Calculated properties

crystal & case & functional & remark & result \\
\hline
F/NH-terminated β-Si3N4(0001) (6.0 F/nm², 6.0 NH/nm²) & ligand transfer F* + Al(CH3)3 → CH3* + AlF(CH3)2, which hands CH3 to a top Si atom (originally bonded to 3 N and 1 F), simulation cell with a 1.50 nm² cross-section parallel to the surface & RPBE//r2SCAN+rVV10 & r2SCAN+rVV10 missed its lab check on barriers; a higher saddle may lie on the way & barrier height measured from the adsorbed state 1.81 eV; ETS relative to the separated reactants 1.99 eV; ETS − E_products(ads) 2.03 eV; overall activation energy with desorption included, taken as the largest climb from any state to a later one 1.99 eV \\
clean Si(001)-(2×1) surface & reaction SbH3(g) → SbH2* + H* (dissociative adsorption) at the two atoms of one dimer (bare Si and bare Si), cell cross-section 2.36 nm² parallel to the surface & HSE06-D3(BJ)//r2SCAN+rVV10 & r2SCAN+rVV10 missed its lab check on barriers; a lower path may exist & ΔE‡ (from the adsorbed state) 0.59 eV; TS energy vs. separated reactants -0.62 eV; reverse activation energy 2.19 eV \\
hydroxylated α-cristobalite SiO2(101) with 4.9 single silanols per nm² & reaction O-SiMe2(NMe2)* + N2O → O-SiMe(NMe2)(OMe)* + N2 (oxidant's insertion; following O-H* + SiMe2(NMe2)2 → O-SiMe2(NMe2)* + HNMe2; the grafted Si is bonded to one O of the surface), cell cross-section 1.63 nm² parallel to the surface & RPBE//r2SCAN+rVV10 & not checked against measurements & ΔE‡ (from the adsorbed state) 2.80 eV; TS energy vs. separated reactants 2.91 eV; barrier for the back reaction of the adsorbed products 5.30 eV; overall reaction barrier, maximum energy rise from any state to a subsequent state, including product desorption 2.91 eV \\
Si(001)-(2×1) with all other surface sites capped by H & reaction Si3H8(g) → Si2H5* + SiH3* (dissociative adsorption; Si2H5 goes to the Si atom and SiH3 to the Ge atom) at neighbouring atoms of two dimers in one row (bare Si and bare Ge), cell cross-section 2.36 nm² parallel to the surface & rev-vdW-DF2//r2SCAN+rVV10 & r2SCAN+rVV10 missed its lab check on barriers; a lower path may exist & ΔE‡ (from the adsorbed state) 0.33 eV; TS energy vs. separated reactants -0.50 eV; reverse activation energy 1.98 eV; overall reaction barrier, maximum energy rise from any state to a subsequent state 0.33 eV \\
non-crystalline Al2O3 with 7.2 surface OH groups per square nanometer & reaction O-H* + Mo(PhEt)2 → O-Mo(PhEt)(PhEt·H)* (Mo(PhEt)2 = bis(ethylbenzene)molybdenum), cell footprint 2.22 nm² & r2SCAN+rVV10 & this method missed its lab check on barriers; a lower path may exist; one patch of a glass that a learned potential made; other bonds change too; the slab has a lower form & barrier height measured from the adsorbed state 1.41 eV; apparent activation energy relative to the separated reactants 0.27 eV \\